Simulation summary

formula  functional  Al-H distance in the transition state (breaking bond) [Å]  magnitude of the transition state's imaginary frequency (rigid slab) [cm-1]  net Bader charge on the adsorbate in the transition state [e]  zero-point correction to the forward barrier [eV]
the reaction AlH2I* → AlHI* + H* on Al-terminated γ-TiAl(110)  rev-vdW-DF2  2.24  50  -1.54  -0.05
the reaction AlH(N(CH3)2)2* → Al(N(CH3)2)2* + H* on Al-terminated Al3Ti(110)  rev-vdW-DF2  2.87  495  -1.47  -0.08